Computed values

Compound; Case; Theory; Remark; Result
Si on C's site near the interface of nitrided SiO2 on the polar faces of 4H-SiC; 0.4 Å into the 4H-SiC from interface 2, the C face, (000-1), of 4H-SiC against nitrided SiO2, at a site bonded to 1 O + 3 Si; HSE06; "one site in one model; one charge is only metastable; a charge may be bound only by the small cell; this method missed its lab check"; "vertical -1 → 0 trap level referenced to the VBM of 4H-SiC 3.19 eV; E_relax after vertical transition (-1 → 0) 0.46 eV; mass-weighted distortion ΔQ (0/-1) 1.1 amu^½ Å"
C at an interstitial site near the interface between (0001)-oriented 4H-SiC and its Al2O3 overlayer; 0.5 Å inside the a-Al2O3 layer from interface 2, the (000-1) C face of 4H-SiC, (1 C, 3 Si) bonding in the +2 charge state, (2 Al, 1 C, 1 Si) in the -4 charge state; HSE06; "one site in one model; a metastable level; includes a wider rearrangement of the stack; involves a charge that breaks a bond of the interface's own; not converged with the cell's size; this method missed its lab check; includes rebonding"; "vertical -1 → -2 trap level referenced to the VBM of 4H-SiC 2.58 eV; E_relax after vertical transition (-1 → -2) 1.65 eV; mass-weighted distortion ΔQ (-1/-2) 5.8 amu^½ Å"